First-principles data

L12 Sn3La, neutral vacancy on the Sn sublattice, 32-atom cell, La-rich by MACE-MPA-0 (machine-learned potential) -> E_f -0.03 eV
silver copper aluminum oxide AgCuAl2O4 in P-6m2, neutral Cu-on-Al antisite, 32-atom cell, from the pure elements by PBE -> E_f 6.48 eV
MoWSe3Te in P3m1, neutral Se-on-Te antisite, 24-atom cell, from the pure elements by PET-OMat-S+D3(BJ) (machine-learned potential) -> E_f -0.75 eV
CaCdO2 in P4/mmm, neutral Cd-on-Ca antisite, 32-atom cell, from the pure elements by LDA (remark: doubtful: it includes the strain energy of another functional's geometry) -> E_f 4.30 eV